{"formula": "(100) surface of TiN, bare before 5.6 N per nm² were replaced by O", "case": "recoil ejection of TiO from the surface, kick along the outward normal to the group TiO as a whole with ligands that it shared with its neighbours, which has 3 Ti-N, 1 Ti-O and 4 O-Ti bonds to the surface and whose Ti lies 0.27 Å below the highest atom, 0.71 nm² cell at 0 K, one trajectory after a recoil of 11.17 eV", "xc": "r2SCAN molecular dynamics", "maximum attractive force on the departing TiO [eV/Å]": 4.51, "Δz(TiO) at peak force [Å]": 1.56, "emission angle θ with respect to the surface normal as the TiO comes clear [°]": 30, "parallel kinetic energy E_∥ of TiO on clearing the surface [eV]": 0.25, "KE_rot + KE_vib of TiO as it clears the surface [eV]": 0.78, "kinetic energy in the slab upon escape of the TiO species [eV]": 0.67}